Simulation summary

Compound & Symmetry & Case & Theory & Remark & Result & measured \\
\hline
PbSrHf$_2$O$_6$ & #225 & - & LDA & - & formation energy from the elements -3.3 eV/atom & - \\
2H-Si$_{0.5}$Ge$_{0.5}$ & - & - & GW (G0W0 from PBE) & - & calculated energy gap 0.9 eV & Si0.5Ge0.5 (alloy, amorphous): optical gap = 1.43 eV (film, hydrogenated a-Si,Ge:H, about 50 at.% Ge, magnetron sputtered, Tauc plot) \\
B2 MgAu & Pm-3m & - & PW91 & - & N(E) within ~0.2 eV of E$_F$ 0.289 states/eV per atom; mean magnitude of the group velocity on the Fermi surface 13.37 10⁵ m/s; G$_H$ 29.64 GPa; isotropic Young's modulus in the Voigt–Reuss–Hill (VRH) scheme 79.42 GPa; elastic modulus C$_{11}$ 101.5 GPa; elastic modulus C$_{12}$ 73.33 GPa & - \\
WNbS$_2$Te$_2$ & #187 & - & PBE & doubtful: it includes the strain energy of another functional's geometry & formation energy from the elements -0.5 eV/atom & - \\
HfWN$_2$ & #187 & under 8 GPa & LDA & - & N(E) within ~0.2 eV of E$_F$ 0.262 states/eV per atom; mean magnitude of the group velocity on the Fermi surface 2.897 10⁵ m/s & - \\
ReAsF & #187 & under 1 GPa & rev-vdW-DF2 & - & atomic volume 15 Å3/atom & - \\
BaLaTi$_2$O$_6$ & #225 & - & SevenNet-0 (machine-learned potential) & - & softest optical mode frequency at q = 0 (negative if unstable) -147.9 cm-1 & - \\
HfMoCN & Pm & +1.5% biaxial strain in the (001) plane, other dimensions held & PBEsol & - & N(E) within ~0.4 eV of E$_F$ 0.356 states/eV per atom; average of the two in-plane principal stresses (tension taken as positive) 9.058 GPa & - \\
Li2TaAsO6 & R3 & +2.4% biaxial strain in the (0001) plane, other dimensions held & PET-OMat-S (machine-learned potential) & - & strain energy per atom 10.85 meV per atom; average of the two in-plane principal stresses (tension taken as positive) 7.053 GPa & - \\
ordered FeS$_{0.5}$Se$_{0.5}$ & #129 & biaxially strained by -1.5% in the (001) plane & rev-vdW-DF2 & doubtful & N(E) within ~0.2 eV of E$_F$ 0.673 states/eV per atom; strain energy per atom 5.113 meV per atom; average of the two in-plane principal stresses (tension taken as positive) -2.924 GPa & - \\
AlBNP & P3m1 & -1% biaxial strain in the (0001) plane & LDA & - & strain energy per atom 3.204 meV per atom; average of the two in-plane principal stresses (tension taken as positive) -4.685 GPa & - \\
ordered NiZnSb$_{0.5}$As$_{0.5}$ & #99 & [001] axis strained by -1.5%, remaining dimensions unchanged & PET-OMat-S (machine-learned potential) & - & softest optical mode frequency at q = 0 (negative if unstable) 85.65 cm-1 & - \\